The O atom (of those within 4 Å) whose 1s level changes most at an O vacancy (charge +2) in a-InGaZnO4 obtained at a quenching rate of 3 K ps⁻¹ was studied in LAK on r²SCAN geometries (remark: such values missed their lab check; a learned potential made the glass; some sites aren't minima in HSE06; some sites include a lasting rearrangement of the glass), where its magnitude of the ¹⁷O quadrupole coupling constant C_Q (e²qQ/h), mean of 3 sites bonded to 3 In equals 5.30 MHz, its magnitude of the ¹⁷O quadrupole coupling constant C_Q (e²qQ/h), mean of 4 sites bonded to 1 In, 1 Ga and 1 Zn equals 4.00 MHz and its magnitude of the ¹⁷O quadrupole coupling constant C_Q (e²qQ/h), mean of 4 sites bonded to 1 In, 1 Ga and 2 Zn equals 2.58 MHz.